First-principles data

formula & system & theory & remark & result \\
\hline
interstitial O in amorphous In-Ga-Zn oxide (In:Ga:Zn = 5:1:3) & at a site where it rests at charge 0 as a peroxide ion, with O bonded to Zn at 2.02 Å, Zn at 2.10 Å, In at 2.23 Å, and O bonded to Zn at 2.00 Å, In at 2.31 Å & HSE06 (relaxed in HSE06) & a learned potential made the glass; not checked against measurements, and a related check on crystals missed; one site in one model & effective correlation energy U_eff -0.35 eV \\
C vacancy near the interface of SiO2 on 4H-SiC(11-20) & on the 4H-SiC side, 2.2 Å from interface 2, site with 4 Si nearest neighbors & HISS & one site in one model; the defect moves or rebonds away from this site; the same calculation in HSE06 missed its lab check & effective correlation energy U for defect charge q = +1 1.80 eV \\
an interstitial O2 molecule in amorphous In-Zn oxide (In:Zn = 1:2) & at a site beside a void where it rests at charge 0 as a triplet O2 molecule, with O bonded to no metal, and O bonded to no metal & HISS & a learned potential made the glass; not checked against measurements, and a related check on crystals missed; one site in one model & effective correlation energy U_eff -0.22 eV \\
nitrogen-on-oxygen substitutional defect in amorphous indium-gallium-zinc oxide (In:Ga:Zn molar ratio of 1:3:2) & O site, first coordination shell in the undefected structure: 2 Ga (1.84, 1.85 Å) + 1 Zn (1.99 Å) & HSE06 (relaxed in HSE06) & a learned potential made the glass; not checked against measurements, and a related check on crystals missed; one site in one model & effective correlation energy U_eff 0.20 eV \\
missing O atom near the interface of an Al$_2$O$_3$ film on GaN(0001) & N-face (000$\bar{1}$) GaN/a-Al$_2$O$_3$ interface 2, site 3.2 Å into the Al$_2$O$_3$, bonded to 3 Al & DFT (r2SCAN) & one site in one model; includes a wider rearrangement of the stack; not converged with the cell's size; a lower structure may be missing; the same calculation in HSE06 missed its lab check & effective correlation energy U for defect charge q = +1 0.51 eV \\
N vacancy near the interface of Al$_{0.25}$Ga$_{0.75}$N strained in-plane to the GaN(0001) lattice & 4.1 Å into the Al0.25Ga0.75N from interface 2, the N face, (000-1), of GaN against Al0.25Ga0.75N, at a site bonded to 1 Al + 3 Ga & DFT (r2SCAN) & one site in one model; the same calculation in HSE06 missed its lab check & effective correlation energy U for defect charge q = +2 -0.02 eV; effective correlation energy U for defect charge q = +1 2.59 eV; effective correlation energy U for defect charge q = 0 0.27 eV \\
near-interfacial H_i defect in an a-HfO$_2$/a-InGaZn$_4$O$_7$ stack & amorphous InGaZn$_4$O$_7$ layer, 3.4 Å away from interface 1, bonded to 1 oxygen when the charge is +1 and to 2 zinc when it is -1 & HISS & one site in one model; a charge may be bound only by the small cell; the same calculation in HSE06 missed its lab check & effective correlation energy U for defect charge q = 0 -4.25 eV \\
near-interfacial H_i defect in an a-SiO$_2$/a-InGaZnO$_4$ stack & amorphous SiO$_2$ layer, 5.7 Å away from interface 1, bonded to 1 oxygen when the charge is +1 and to 1 silicon when it is -1 & hybrid DFT (HSE06) & one site in one model; includes a wider rearrangement of the stack; its depth differs with its charge; this method missed its lab check & effective correlation energy U for defect charge q = 0 -2.47 eV \\
O at an interstitial site in amorphous In-Ga-Zn oxide (In:Ga:Zn = 4:1:1 at. ratio) & at a site where it rests at charge 0 as a peroxide ion, with O bonded to Ga at 1.94 Å, Zn at 2.11 Å, In at 2.47 Å, and O bonded to In at 2.25 Å, In at 2.29 Å & DD-PBE0 & a learned potential made the glass; not checked against measurements, and a related check on crystals missed; a single hole may be bound too weakly; one site in one model & effective correlation energy U_eff 0.22 eV \\
molecular O$_2$ at an interstitial site in a-InGaZnO$_4$ generated with a cooling rate of 270 K/ps & adjacent to a void, where the charge 0 state is a triplet O$_2$ molecule with one O bound to In (2.52 Å) and one bound to no metal & hybrid DFT (HSE06) & a learned potential made the glass; not checked against measurements, and a related check on crystals missed; one site in one model & effective correlation energy U_eff 0.52 eV \\
O at an interstitial site in amorphous In-Ga-Zn oxide (In:Ga:Zn = 5:1:6 at. ratio) & at a site where it rests at charge 0 as a peroxide ion, with O bonded to Zn at 1.97 Å, Zn at 1.99 Å, and O bonded to In at 2.15 Å, In at 2.24 Å & HISS & a learned potential made the glass; not checked against measurements, and a related check on crystals missed; a single hole may be bound too weakly; one site in one model & effective correlation energy U_eff -1.22 eV \\
(O$_2$)_i in amorphous In–Ga–Zn–O (In:Ga:Zn = 3:1:1) & site by a void, relaxed structure for q = 0: triplet O$_2$, zero metal coordination on each O & hybrid DFT (HSE06) & a learned potential made the glass; not checked against measurements, and a related check on crystals missed; one site in one model & effective correlation energy U_eff 0.54 eV \\
an O vacancy near the interface of amorphous Al2O3 on amorphous SiO2 & 2.1 Å into the amorphous Al2O3 from interface 2, at a site bonded to 3 Al & HISS & one site in one model; the same calculation in HSE06 missed its lab check & effective correlation energy U for defect charge q = -1 0.03 eV \\
(O$_2$)_i in amorphous In–Ga–Zn–O (In:Ga:Zn = 4:2:3) & at a site beside a void where it rests at charge 0 as a triplet O2 molecule, with O bonded to Zn at 2.35 Å, and O bonded to Zn at 2.41 Å & HSE06 (relaxed in HSE06) & a learned potential made the glass; not checked against measurements, and a related check on crystals missed; one site in one model & effective correlation energy U_eff 0.68 eV \\
nitrogen-on-oxygen substitutional defect in amorphous indium-gallium-zinc oxide (In:Ga:Zn molar ratio of 3:2:1) & at the oxygen site bound to gallium at 1.88 and 1.89 Å and to indium at 2.25 and 2.29 Å prior to defect formation & HISS & a learned potential made the glass; not checked against measurements, and a related check on crystals missed; a single hole may be bound too weakly; one site in one model & effective correlation energy U_eff -0.16 eV \\
trivalent Si (one dangling bond, neighbors Ge, O and Si) near the interface between SiO$_2$ and (001)-oriented Si$_{0.5}$Ge$_{0.5}$ epitaxially strained to Si & 0.7 Å from interface 2 on the Si$_{0.5}$Ge$_{0.5}$ side & DFT (r2SCAN) & one site in one model; the same calculation in HSE06 failed its lab check on Si and SiC & effective correlation energy U for defect charge q = 0 0.76 eV \\
N occupying the oxygen site in a-Ga$_2$O$_3$ & at an O site with original Ga–O bond lengths of 1.82, 1.84 and 1.89 Å & hybrid DFT (HSE06) & a learned potential made the glass; not checked against measurements, and a related check on crystals missed; a single hole may be bound too weakly; one site in one model & effective correlation energy U_eff -0.50 eV \\
a-In$_2$O$_3$:O_i & at the position where it settles into a peroxide moiety at charge 0, one O threefold coordinated by In at 2.23, 2.31 and 2.49 Å, the other twofold at 2.16 and 2.43 Å & DD-PBE0 & a learned potential made the glass; not checked against measurements, and a related check on crystals missed; a single hole may be bound too weakly; one site in one model & effective correlation energy U_eff -0.66 eV \\
interstitial hydrogen close to the interface between Al$_2$O$_3$ and Al$_{0.25}$Ga$_{0.75}$N(0001) & 1.4 Å into the amorphous Al2O3 from interface 1, the Ga face, (0001), of Al0.25Ga0.75N against Al2O3, bonded to 1 H at charge +1, bonded to 1 Al + 1 Ga at charge -1 & DFT (r2SCAN) & one site in one model; the defect moves or rebonds away from this site; its depth differs with its charge; the same calculation in HSE06 missed its lab check & effective correlation energy U for defect charge q = 0 -0.46 eV \\
vacant O site near the boundary between HfO$_2$/SiO$_2$ and a Si$_{0.75}$Ge$_{0.25}$(001) layer constrained to the in-plane Si lattice constant & 0.1 Å into the amorphous SiO2 from interface 1, the upper (001) face of Si0.75Ge0.25 against SiO2, at a site bonded to 2 Si & DFT (r2SCAN) & one site in one model; the same calculation in HSE06 missed its lab check & effective correlation energy U for defect charge q = -1 -1.48 eV \\
interstitial oxygen in amorphous indium gallium oxide (In:Ga = 1:1) & site relaxing to a peroxide at q = 0, d(O–Ga) = 2.00 Å and d(O–In) = 2.16 Å on the first O, d(O–In) = 2.22, 2.34, 2.53 Å on the second & HSE06 (relaxed in HSE06) & a learned potential made the glass; not checked against measurements, and a related check on crystals missed; one site in one model & effective correlation energy U_eff -0.86 eV \\
interstitial O in amorphous Ga-Zn oxide (Ga:Zn = 1:1) & at a site where it rests at charge 0 as a peroxide ion, with O bonded to Zn at 1.96 Å, Zn at 1.98 Å, and O bonded to Ga at 1.91 Å, Zn at 2.17 Å & HISS & a learned potential made the glass; not checked against measurements, and a related check on crystals missed; a single hole may be bound too weakly; one site in one model & effective correlation energy U_eff -0.82 eV \\
substitutional N on the O site in amorphous In-Ga-O (In:Ga = 3:1) & O site, original bond lengths 1.93 Å (Ga) and 2.14, 2.16, 2.27 Å (In) & hybrid DFT (HSE06) & a learned potential made the glass; not checked against measurements, and a related check on crystals missed; a single hole may be bound too weakly; one site in one model & effective correlation energy U_eff -0.85 eV \\
near-interface V_O, SiO$_2$ on Si-strained Si$_{0.75}$Ge$_{0.25}$(001) & within a-SiO$_2$, 0.7 Å beyond interface 2, first shell of 2 Si & hybrid DFT (HSE06) & one site in one model; this method missed its lab check & effective correlation energy U for defect charge q = +1 -1.50 eV \\